First-principles data

| Compound | Symmetry | Case | Method | Remark | Result |
|---|---|---|---|---|---|
| ZrNbSn$_2$Te$_2$Se$_6$ | Pm | - | r²SCAN+D3(BJ) | - | ρ$_{calc}$ 5.724 g/cm3; average distance from each atom to its closest neighbor 2.664 Å; a 6.882 Å; lattice parameter b 3.766 Å; cell parameter along the c axis 12.88 Å; lattice angle β of the conventional cell 90.32 deg |
| Cs2PdTe2 | Immm | (010) surface, 16.4 Å film | DFT-HSE06 | - | computed min. direct gap 1.501 eV |
| Bi3GaO6 | P21/c | (001) surface, 8.1 Å film | DFT-PBEsol | - | conduction band minimum below the vacuum level 2.8 eV |
| SrLa2Ni9 | R-3m | neutral Ni vacancy (site 2 of 3), 36-atom cell | DFT-HSE06 | doubtful | total spin moment m$_s$ of the cell 10.19 μB |
| Pb2TiSnO6 | P4/mmm | - | DD-r²SCANH | - | computed E$_{gap}$ 3.9 eV |
| Sr$_2$OPo | P4/nmm | - | PET-MAD-S 1.6+D3(BJ) (machine-learned potential) | without LO-TO splitting | highest-frequency Γ mode without LO–TO splitting 399 1/cm |
| Sr5Se4Te | I4/m | (100) surface, 5.0 Å film | PET-OMAD-S+D3(BJ) (machine-learned potential) | - | surface energy σ 0.8 J m-2 |
| Ti3TaGe2Si6 | C222 | neutral Ta-on-Ti antisite (next to 4 Ge and 6 Si), 48-atom cell | DFT-r2SCAN | - | density of states within about 0.4 eV of the Fermi energy 0.266 states/eV per atom |
| Ti$_2$VCN$_2$ | I4/mmm | neutral vanadium vacancy defect ($\mathrm{Va_{V}}$), simulation box of 30 atoms | DFT-r2SCAN | - | average nearest-neighbor outward relaxation at the defect site 0.043 Å; maximum host-atom displacement 0.148 Å |
| Zr$_2$PdGa | P4/mmm | - | AM05 | - | density of states within about 0.4 eV of the Fermi energy 0.743 states/eV per atom |
| Ba$_2$Bi$_2$O$_7$ | Imma | As at the Bi position ($\mathrm{As_{Bi}}$) (site 1 of 2), 1-in-8 replacement | r²SCAN+SOC | doubtful: it includes the strain energy of another functional's geometry | substitution energy E$_{sub}$ -1.1 eV |
| Ta$_3$Nb$_3$W$_2$C$_4$ | P3m1 | B at the C position ($\mathrm{B_{C}}$) (next to 3 Nb and 3 W), 1-in-16 replacement | DFT-HSE06 | - | substitution energy E$_{sub}$ 0.1 eV |
| HgGeSe | P3m1 | (11-20) surface, 5.9 Å film | DFT-PBEsol | - | surface energy σ 0.3 J m-2 |
| Y$_4$AsSe$_3$ | Cmmm | - | DFT-r2SCAN | - | a 8.185 Å; lattice parameter b 11.57 Å; cell parameter along the c axis 4.083 Å |
| PtAu | P6$_3$/mmc | (10$\bar{1}$0) slab, 12.1 Å thick | PET-OMAD-S (machine-learned potential) | - | surface energy σ 1.2 J m-2 |
| ordered Ta$_{0.5}$Nb$_{0.5}$P | C2 | - | DFT-r2SCAN | - | formation energy from the elements -1.1 eV atom⁻¹ |
| Cs$_2$SrPb$_2$Se$_4$ | C2/m | neutral Se antisite on the Pb site ($\mathrm{Se_{Pb}}$), 27-atom cell, μ$_i$ = μ$_i$(pure element) | DFT-HSE06 | doubtful: it includes the strain energy of another functional's geometry | ΔE$_f$ 1.4 eV |
| KB3S5 | P1 | Al substituting for B (site 2 of 3), 1 in 12 | DFT-PBEsol | - | computed widest band gap in the vicinity of the Fermi level 2.344 eV; computed HOMO-LUMO gap 2.344 eV |
| FeCoSn$_4$ | I422 | (100) slab, 6.3 Å thick | DFT-PBEsol | - | average distance from each atom to its closest neighbor 2.539 Å; slab thickness between the outermost nuclei 5.165 Å; minimum distance between any two atoms 2.532 Å |
| CsPdO$_6$I | P312 | - | rev-vdW-DF2 | - | CBM effective mass 2.00 m0 |
| SrBi$_2$O$_4$ | C2/m | Sc at the Bi position ($\mathrm{Sc_{Bi}}$) (site 1 of 2), 1-in-8 replacement | rVV10 | - | computed widest band gap in the vicinity of the Fermi level 2.137 eV; computed HOMO-LUMO gap 2.137 eV |
| HfZr$_3$Sn$_2$N$_2$ | P3m1 | Na at the Zr position ($\mathrm{Na_{Zr}}$) (site 1 of 3), 1-in-12 replacement | r²SCAN+SOC | - | density of states within about 0.4 eV of the Fermi energy 0.426 states/eV per atom |
| GdCuO$_2$ | - | (11$\bar{2}$0) slab, thickness t ≈ 7 Å (ordered-cell indices) | HISS | - | highest spin moment of any atom 6.909 μB |
| AsOF | P21/c | - | DD-r²SCANH | - | computed widest band gap in the vicinity of the Fermi level 7.268 eV; computed HOMO-LUMO gap 7.268 eV |
| CaPdIn$_2$ | Cmcm | (001) slab, 7.7 Å thick | vdW-DF2 | doubtful: it includes the strain energy of another functional's geometry | surface energy σ 0.6 J m-2 |
| YIrGa | Pnma | (001) slab, 15.4 Å thick | PET-OMat-S (machine-learned potential) | - | surface energy σ 1.3 J m-2 |
| SrThBr$_6$ | - | I at the Br position ($\mathrm{I_{Br}}$) (next to 2 Th) in a sheet, 1-in-24 replacement | DFT-PBEsol | - | conduction band minimum below the vacuum level 4.0 eV |
| SrMg$_5$Bi$_4$ | P$\bar{3}$m1 | neutral Bi vacancy defect ($\mathrm{v_{Bi}}$) (4-fold site), 40-atom cell, μ$_i$ = μ$_i$(pure element) | DFT-r2SCAN | - | ΔE$_f$ 3.2 eV |
| Rb$_2$CaZn$_2$SeS$_3$ | Cm | - | DFT-HSE06 | - | mean shortest distance from Se to any other atom 2.520 Å; mean shortest distance from S to any other atom 2.333 Å |
| Co$_8$PdS$_8$ | I4/mmm | Zn at the Co position ($\mathrm{Zn_{Co}}$), 1-in-16 replacement | DFT-HSE06 | - | substitution energy E$_{sub}$ 0.1 eV |
| AgInSn$_2$ | P4/mmm | Cd at the Ag position ($\mathrm{Cd_{Ag}}$), 1-in-9 replacement | r²SCAN+SOC | doubtful | density of states within about 0.4 eV of the Fermi energy 0.373 states/eV per atom |
| WP$_2$ | C2/m | vanadium at the W position, doped with 16.7% vanadium | DFT-r2SCAN | - | a 8.481 Å; lattice parameter b 3.181 Å; cell parameter along the c axis 7.404 Å; mean dopant-site bond length (CN = 11) 2.650 Å; ΔV$_{atom}$/V$_{atom}$ -1.095 % |